triclinic Cu2V3(P5TeO20)(PO4) in No. 1; r2SCAN+U; average Bader charge of Cu 1.24 e; average Bader charge of V 2.20 e; average Bader charge of P 3.89 e; average Bader charge of O -1.46 e; average Bader charge of Te 2.59 e
trigonal TaV3C2As2 in No. 156; r²SCAN; formation energy -0.62 eV atom⁻¹
C12H17ClO3 in P-1; r2SCAN+rVV10; first-neighbor distance r(H–O) 0.97 angstrom; first-neighbor distance r(C–H) 1.09 angstrom; first-neighbor distance r(C–O) 1.21 angstrom; closest C–C contact distance 1.49 angstrom; first-neighbor distance r(C–Cl) 1.83 angstrom
tetragonal YbIr2Si2 in No. 139; r²SCAN; CIELAB lightness 74; colour parameter a* 1; CIELAB b* 7; colour coordinate C* (CIELAB) 7
monoclinic Ca3Sn2N2 in No. 11; r²SCAN; volume per atom 21.5 Å³/atom
tetragonal Ni14GaSi in No. 123; r²SCAN; volume per atom 10.7 Å³/atom
tetragonal SrPb3F8 in No. 139; r2SCAN shifted to the HSE06 gap + spin-orbit coupling; photon energy hν at the 1 per micron onset of direct absorption 5.78 eV; calculated absorption edge offset above Eg 0.23 eV; photon energy hν at the 10 per micron onset of direct absorption 5.91 eV; linear absorption coefficient (direct transitions, 589 nm) 0.00 per μm; ideal solar cell efficiency for a 0.5 μm thick absorber with direct absorption only 0.0 %
triclinic RbC2N7O6 in No. 2; r²SCAN; bulk modulus B 11 GPa